Crystal  Space group  System  Method  Remark  Result
NiSi2  Fm-3m  randomly placed P atoms on Si sites, 2.9 per 100 lattice sites, or 4% of the Si sites  DFT-PBEsol  -  r.m.s. atomic displacement √⟨u²⟩ relative to the lattice sites 0.02 angstrom; largest principal strain against the perfect crystal at equal volume (in any cell, uncertain by up to 2 points) 0.6 %
Si₂W  I4/mmm  random substitution of silicon by germanium, Si-site fraction 18%, overall site fraction 12.2/100  DFT-PBEsol  -  r.m.s. atomic displacement √⟨u²⟩ relative to the lattice sites 0.03 angstrom; largest principal strain against the perfect crystal at equal volume (in any cell, uncertain by up to 2 points) 0.2 %
Mo  Im-3m  B atoms dispersed at random in the lattice interstices, 12.0 defects per 100 lattice sites  DFT-PBEsol  -  r.m.s. atomic displacement √⟨u²⟩ relative to the lattice sites 0.25 angstrom; largest principal strain against the perfect crystal at equal volume (in any cell, uncertain by up to 2 points) 1.8 %; average number of molybdenum atoms coordinating an interstitial 6
CTi  Fm-3m  random substitution of titanium by silicon, Ti-site fraction 12%, overall site fraction 5.8/100  DFT-PBEsol  -  r.m.s. atomic displacement √⟨u²⟩ relative to the lattice sites 0.04 angstrom; largest principal strain against the perfect crystal at equal volume (in any cell, uncertain by up to 2 points) 0.1 %
CuAl2  I4/mcm  randomly placed interstitial O atoms, 2.9 per 100 lattice sites  DFT-PBEsol  -  r.m.s. atomic displacement √⟨u²⟩ relative to the lattice sites 0.08 angstrom; largest principal strain against the perfect crystal at equal volume (in any cell, uncertain by up to 2 points) 1.0 %; average number of aluminum atoms coordinating an interstitial 4
Al₃Sc  Pm-3m  randomly distributed Al vacancies, Al-site fraction 16%, overall site fraction 12.0/100  DFT-PBEsol  -  r.m.s. atomic displacement √⟨u²⟩ relative to the lattice sites 0.07 angstrom; largest principal strain against the perfect crystal at equal volume (in any cell, uncertain by up to 2 points) 0.6 %
NTa  Fm-3m  random substitution of nitrogen by carbon, N-site fraction 24%, overall site fraction 12.0/100  DFT-PBEsol  the perfect host distorts too; part may come from the host's own distortion  r.m.s. atomic displacement √⟨u²⟩ relative to the lattice sites 0.11 angstrom; largest principal strain against the perfect crystal at equal volume (in any cell, uncertain by up to 2 points) 1.5 %
HfN  Fm-3m  random substitution of nitrogen by boron, N-site fraction 24%, overall site fraction 12.0/100  DFT-PBEsol  -  r.m.s. atomic displacement √⟨u²⟩ relative to the lattice sites 0.04 angstrom; largest principal strain against the perfect crystal at equal volume (in any cell, uncertain by up to 2 points) 0.1 %